DFT results

ZnGaInO4 (#10), Hg_Ga, Ga and Zn ordered in rows, charge 0, spin 1/2, about Cs symmetry, nucleus: Hg with 5 O at 2.09 to 2.21 Å, part of the defect, 2.18 Å from the atom with the most spin; PBEsol on HSE06 geometries (remark: the isotropic part lacks core polarization); isotropic ¹⁹⁹Hg hyperfine coupling a -663 MHz; axial ¹⁹⁹Hg hyperfine coupling b (A∥ = a + 2b) 115 MHz